Simulation summary

* SnGeBi4Te8, sheet, uniaxial Δa/a0 = +2% at fixed transverse dimensions, with a the shortest lattice vector: GGA-PBEsol E_vac − E_VBM 5.01 eV
* ordered W0.5Mo0.5Se2, sheet, uniaxial Δa/a0 = +2.4% at fixed transverse dimensions, with a the shortest lattice vector: GGA-PBEsol E_vac − E_VBM 5.30 eV
* Sb2SeTe2, sheet, uniaxial strain of +0.75% parallel to the shortest primitive vector: GGA-PBEsol (remark: doubtful) E_vac − E_VBM 4.95 eV
* GeSb2S4, sheet, isotropic in-plane strain of -1%: GGA-PBEsol (remark: doubtful) E_vac − E_VBM 4.98 eV
* GeInSbTe4, sheet: r²SCAN E_vac − E_VBM 5.14 eV
* GeSSe, sheet, at the lattice parameters of SnSSe: LAK (remark: doubtful) E_vac − E_VBM 6.69 eV
* Sc2SnSe4, sheet: rev-vdW-DF2 (remark: doubtful) E_vac − E_VBM 5.50 eV
* ordered Cd0.5Zn0.5Cl2, sheet: HSE06 E_vac − E_VBM 8.85 eV
* PbCl2, sheet: GGA-PBE E_vac − E_VBM 7.34 eV
* BiSb3Te6, sheet: HSE06 E_vac − E_VBM 5.28 eV
* BiSbSe3, sheet, isotropic in-plane strain of +2.4%: r²SCAN (remark: doubtful) E_vac − E_VBM 6.07 eV
* GaSbSeTe2, sheet: GGA-PBE (remark: doubtful) E_vac − E_VBM 5.13 eV